Computed values

Compound; System; Functional; Remark; Result
fluorinated α-Al2O3(0001), θ(F) = 10.2 nm⁻²; reaction Al* + 3 F* + 2 HI(g) → Al vacancy + AlFI2(g) + 2 HF(g) at a top Al atom (originally bonded to 3 F and 3 O), rebuilt surface structure, A_cell = 1.37 nm²; HSE06-D3(BJ)//r²SCAN+rVV10; "r2SCAN+rVV10 missed its lab check on which materials etch; the starting site has a lower form; the surface has many rebuilt forms, and lower ones may exist"; overall reaction energy per atom removed 4.94 eV
an O vacancy with added S near the interface of amorphous SiO2 on amorphous InGaZnO4 (model 2); 1.3 Å into the amorphous InGaZnO4 from interface 2; HISS; "one site in one model; a lower structure may be missing; includes a wider rearrangement of the stack; an unsure charge correction; its depth differs with its charge; not checked against measurements"; "passivation reaction energy (negative if exothermic) exchanging atoms with orthorhombic S8 (Fermi level at mid-gap of amorphous InGaZnO4) -1.11 eV; reaction energy of defect + H2S → passivated defect + H2 (negative if exothermic), Fermi level at mid-gap of amorphous InGaZnO4 -0.61 eV"